formula, symmetry, functional, maximum long-time d-shell magnetic moment in the paramagnetic phase [Bohr magnetons], largest instantaneous d-electron local moment [Bohr magnetons], quasiparticle mass enhancement
orthorhombic Co₅IrV₆, "Immm, #71", PBEsol+DMFT, 0.875, 1.965, 2.170